r2SCAN+rVV10 predicts that the reaction TiBr4 → TiBr3* + Br* (opening one of the surface's Si-Si bonds) on Si(100)-(2×1) with two H per dimer, one on each dimer atom (A = 1.18 nm² per cell) has a length of the new Ti-Si bond in the product of 2.59 Å and a length of the new Br-Si bond in the product of 2.24 Å.